First-principles data

Task: estimate the ωB97X-D3(BJ) result for the homogeneous gas reaction in which TaH(CH3)2Cl2 and BH3 swap ligands to yield TaH2(CH3)Cl2 and BH2CH3.
Answer: r(Ta–C) of the reacting bond in the first reactant 2.13 Å, first-reactant Mayer bond order for the Ta–C bond that undergoes reaction 1.10, q_Hirshfeld(Ta) in the first reactant 0.63 e, length of the reacting B–H bond in the second reactant 1.20 Å, Mayer bond order (MBO) of the reactive B–H bond in the second reactant 0.98 and Hirshfeld atomic charge q(B) in the second reactant 0.18 e